DFT results

r²SCAN run on Y3AgAu2 (space group P4/mmm) finished: calculated Eg = 0.00 eV